O-deficient site (V_O) with added F close to the a-HfO$_2$/a-SiO$_2$ interface, in the amorphous HfO$_2$, 2.7 Å away from interface 1 / HSE06 (remark: one site in one model) / total spin magnetic moment (q = 0) 1 Bohr magnetons / nearest-neighbor distance of the F atom, to Hf, charge state 0 2.165 angstrom / net atomic charge on the F atom from IAO population analysis, charge state 0 -0.51 e / largest atomic Hirshfeld spin population, on Hf, charge state 0 0.38 Bohr magnetons
extra Ga atom at an interstitial site near the amorphous Al$_2$O$_3$/amorphous InGa$_3$Zn$_2$O$_8$ interface, host a-Al$_2$O$_3$, depth from interface 2: 5.2 Å, bonded neighbors: 4 O at q = +3, 1 O at q = +1 / HSE06 (remark: one site in one model) / total spin magnetic moment (q = +3) 0.00 Bohr magnetons / nearest-neighbor distance of the Ga atom, to O, charge state +3 1.832 angstrom / net atomic charge on the Ga atom from IAO population analysis, charge state +3 1.21 e
Ga vacancy with added 2 H near the interface of Al$_2$O$_3$ on GaN(0001), depth 0.8 Å in the GaN, Ga-polar (0001) face against Al$_2$O$_3$, interface 1 / HSE06 (remark: one site in one model) / total spin magnetic moment (q = 0) 1 Bohr magnetons / largest atomic Hirshfeld spin population, on N, charge state 0 0.76 Bohr magnetons
In on As's site near the interface of HfO2 on In-terminated InAs(001), 8.2 Å into the InAs from interface 1, the upper cation-terminated (001) face of InAs against HfO2, at a site bonded to 4 In / HSE06 (remark: one site in one model) / total spin magnetic moment (q = +3) 1 Bohr magnetons / minimum bond length at the In atom (In–In bond), charge state +3 2.927 angstrom / net atomic charge on the In atom from IAO population analysis, charge state +3 0.21 e / largest atomic Hirshfeld spin population, on In, charge state +3 0.24 Bohr magnetons
V_O with 2 added F near the a-HfO$_2$/a-InGaZnO$_4$ interface, in the amorphous InGaZnO$_4$, 2.0 Å away from interface 2 / HSE06 (remark: one site in one model; the defect moves or rebonds away from this site) / total spin magnetic moment (q = +2) 0.00 Bohr magnetons
Ga vacancy near the pseudomorphic Al$_{0.5}$Ga$_{0.5}$N/GaN(0001) interface, in GaN, 1.6 Å from interface 2 (GaN (000$\bar{1}$), N face, against Al$_{0.5}$Ga$_{0.5}$N), 4 N neighbours / HSE06 (remark: one site in one model; the defect moves or rebonds away from this site) / total spin magnetic moment (q = +3) 0.00 Bohr magnetons / smallest N-N interatomic distance across the vacant site (charge state +3) 1.26 angstrom
Ga on As's site near the interface of HfO2 on GaAs(110), 3.1 Å into the GaAs from interface 1, the upper (110) face of GaAs against HfO2, at a site bonded to 4 Ga / HSE06 (remark: one site in one model) / total spin magnetic moment (q = 0) 0.00 Bohr magnetons / minimum bond length at the Ga atom (Ga–Ga bond), charge state 0 2.382 angstrom / net atomic charge on the Ga atom from IAO population analysis, charge state 0 -0.02 e
a Si dangling bond (backed by three Si) with added S near the interface of SiO2 on Si0.75Ge0.25(001) strained to Si, 0.8 Å into the Si0.75Ge0.25 from interface 2 / HSE06 (remark: one site in one model; the passivant also bonds to other atoms; the defect moves or rebonds away from this site) / total spin magnetic moment (q = 0) 1 Bohr magnetons / nearest-neighbor distance of the S atom, to Si, charge state 0 2.125 angstrom / net atomic charge on the S atom from IAO population analysis, charge state 0 -0.35 e / largest atomic Hirshfeld spin population, on Si, charge state 0 0.51 Bohr magnetons